First-principles data

BaMgAl in No. 129
functional: r2SCAN
crystal density: 3.20 g cm⁻³
energy above the lowest-energy combination of other phases: 33 meV/atom
cohesive energy: 2.62 eV atom⁻¹
density of states at the Fermi energy: 0.69 per eV per atom

CaPd4Al in No. 123
functional: r2SCAN
crystal density: 8.45 g cm⁻³
energy above the lowest-energy combination of other phases: 34 meV/atom
cohesive energy: 4.42 eV atom⁻¹
density of states at the Fermi energy: 0.40 per eV per atom

Ba4Pt6O19 in No. 197, (211) surface plane
functional: r2SCAN
surface energy σ: 1.34 J m⁻²

W7Sb4Se14 in No. 147
functional: r²SCAN+D4
shear modulus μ: 18 GPa
Young's modulus: 45 GPa

MnPd4 in No. 87, neutral missing manganese atom (VMn), Mn-rich conditions
functional: r2SCAN
E_f: 2.83 eV

Y7H2O7F5 in C2/m
functional: r2SCAN
average volume per atom: 13.0 Å³ per atom

CrTi23O48 in No. 8
functional: r²SCAN+U
remark: the magnetic order is undecided
net magnetization: 0.03 μ_B/atom

full-Heusler LiPd2Si, (110) surface plane
functional: r2SCAN
vacuum work function: 4.13 eV

Sr23Si8XeO40 in P4
functional: r2SCAN
bulk modulus: 80 GPa

Y2Ni2O7 in No. 74
functional: r2SCAN
net magnetization: 0.00 μ_B/atom

Ba6Bi4O in No. 128
functional: r²SCAN+rVV10
maximum local magnetic moment: 0.20 μB
magnetisation μ0M: 0.00 T
energy by which FM order is favored over the best competing order: -7 meV per magnetic atom

Pd5ZnSe in No. 123
functional: r2SCAN
net magnetization: 0.00 μ_B/atom

MgAlSi2Te6 in No. 149
functional: r2SCAN
net magnetization: 0.00 μ_B/atom

ThOs2P2 in No. 129, (103) surface plane
functional: r2SCAN
vacuum work function: 3.89 eV

Hf3NiPt2 in C2/c, (010) surface, no spin
functional: r2SCAN
vacuum work function: 4.03 eV

Zr4Mn3Fe3Co2 in Amm2, (100) surface
functional: r2SCAN
surface energy σ: 2.08 J m⁻²

ZnAlAsTe in No. 31, (130) surface plane
functional: r2SCAN
surface energy σ: 0.46 J m⁻²

TbMgAlTe4 in No. 62
functional: an optimally tuned hybrid
remark: 4f levels left out
theoretical band gap: 2.32 eV

K4MgCrMo2O12 in P-3
functional: HSE06
theoretical direct band gap: 3.84 eV

Cd8SnSi3O16 in C222
functional: HSE06
theoretical E_gap with SO coupling: 2.75 eV
crystal density: 6.12 g cm⁻³
energy above the lowest-energy combination of other phases: 57 meV/atom

AlTcN2 in No. 115
functional: r2SCAN
crystal density: 5.76 g cm⁻³
energy above the lowest-energy combination of other phases: 352 meV/atom
cohesive energy: 5.40 eV atom⁻¹
density of states at the Fermi energy: 0.30 per eV per atom

Ni3Pd2Ag in No. 2
functional: r2SCAN
remark: the magnetic order is undecided
net magnetization: 0.40 μ_B/atom

BaAlSi in No. 129
functional: r2SCAN
net magnetization: 0.16 μ_B/atom

Ga5Al4SbAs6P2 in Imm2, (192) surface
functional: r2SCAN
surface energy σ: 0.77 J m⁻²